B2AsP in P-4m2, interstitial P, in the growth that favours it most | r²SCAN with HSE06 band edges | formation energy with Fermi level at valence band top (charge 0) 7.13 eV | formation energy with Fermi level at valence band top (charge -1) 8.08 eV
gallium mononitride, Mo-on-Ga substitution, in the growth limit that most favours this defect | r²SCAN with HSE06 band edges (remark: further charges may be stable) | formation energy with Fermi level at valence band top (charge +3) -2.24 eV | formation energy with Fermi level at valence band top (charge +2) -1.24 eV | formation energy with Fermi level at valence band top (charge +1) 0.16 eV